Compound & Space group & Method & Result \\
\hline
monoclinic BaSnS$_{2}$ & No. 6 & r2SCAN+rVV10 & E$_{form}$ -1.52 eV atom⁻¹ \\
orthorhombic LaAu$_{5}$Ga$_{2}$ & No. 71 & r²SCAN & average volume per atom 20.1 Å3/atom \\
rhombohedral ordered LaTe$_{0.75}$S$_{0.25}$ & No. 166 & r2SCAN+rVV10 & principal component of the electric field gradient at the sulfur site -0.57 ×10²¹ V/m²; EFG asymmetry parameter η at the S site 0.00; S quadrupolar coupling constant C$_{Q}$ (absolute value) 0.955 MHz; highest NQR transition frequency for S 0.478 MHz \\
cubic Sr$_{3}$Cu$_{4}$Ga$_{4}$ & No. 217 & r²SCAN & C$_{abs}$/V of a small sphere in water (400–700 nm) 23 μm²/μm³; C$_{abs}$/V of a small sphere in water (700–1350 nm) 5.5 μm²/μm³ \\
tetragonal YNiIrGe$_{2}$ & No. 129 & r²SCAN & spectral reflectance R(λ) at 450 nm 46 %; spectral reflectance R(λ) at 550 nm 50 %; spectral reflectance R(λ) at 633 nm 47 %; spectral reflectance R(λ) at 650 nm 48 % \\
rhombohedral K$_{6}$TlF$_{12}$ & No. 148 & r²SCAN & average volume per atom 19.5 Å3/atom \\
monoclinic CaMoO$_{3}$ & No. 14 & r2SCAN+U shifted to the HSE06 gap & refractive index n for 589 nm light polarised nearly normal to the b–c plane 3.07; refractive index for 589 nm light polarised parallel to the b-axis 2.49; principal index of refraction at λ = 589 nm with vibration direction 6° from c 2.58 \\
rhombohedral Na$_{3}$Cr$_{3}$SnS$_{8}$ & No. 166 & r²SCAN & electron density-of-states effective mass 0.60 m_e; effective DOS N$_{c}$ (T = 300 K) 1.2e+19 per cm³; gap to the next-higher conduction band in the same spin channel 0.50 eV; effective mass of holes 3.1 m_e; effective hole mass for density of states calculations 4.3 m_e; VB effective density of states at 300 K 2.3e+20 per cm³ \\